First-principles data

Compound & Symmetry & System & Method & Remark & Result \\
\hline
CaMg2MnSe4 & #69 & Bi(Se) (next to 1 Ca, 4 Mg and 1 Mn), 1 out of 16 & PBEsol+U & - & net spin moment of the cell 1.001 μB; largest spin moment on one atom 4.547 μB \\
CaScS2 & #166 & - & PBEsol & - & density of states within about 0.4 eV of the Fermi level 0.395 states/eV per atom \\
MnPt2Se6 & - & P(Se) (next to 1 Mn and 2 Pt) in a sheet, 1 out of 18 & HSE06 & - & calculated widest gap near the Fermi level 0.799 eV; calculated gap between filled and empty levels 0.799 eV; net spin moment of the cell 10 μB; largest spin moment on one atom 3.787 μB \\
La2ZnGa2 & C2/m & neutral H interstitial, 30-atom cell & r2SCAN & - & density of states within about 0.4 eV of the Fermi level 0.538 states/eV per atom \\
Rb2MnHgCl6 & #148 & neutral V(Rb), 30-atom simulation cell, with respect to the elemental phases & r2SCAN & not the ground state & formation energy 4.63 eV \\
Y4RuIr & #15 & Ta(Y) (12-fold site), 1 out of 16 & HSE06 & - & substitution energy 1.16 eV \\
W3VS7Se & P3m1 & neutral S vacancy (site 6 of 7), 36-atom cell, from the pure elements & rVV10 & - & formation energy 3.18 eV \\
wurtzite CdTe & #186 & Ga(Cd), 1 out of 18 & r2SCAN & doubtful & substitution energy 1.19 eV \\